Calculated properties

compound  space group  method  volume [Å³/atom]
Ba4PtI3  No. 13  r2SCAN+rVV10  43
MnFe3Ir12  No. 123  r²SCAN  14